First-principles data

otherwise clean Si(001)-2×1 with one C atom substituted at the nearest equivalent top-layer site that is not bonded to the site, reaction SiH2Cl* → SiHCl* + H* (decomposition of an adsorbed fragment; the group's H moves to a surface Si atom that is three or more bonds from its site, and its Si atom bonds to a surface C atom that is two bonds from its site) at the two atoms of one dimer (Si-SiH2Cl and Si-Cl), surface cell area 2.36 nm² by rev-vdW-DF2//r²SCAN+rVV10 (remark: not checked against measurements; the reference surface relaxed to a lower form) => energy change of the reaction -0.32 eV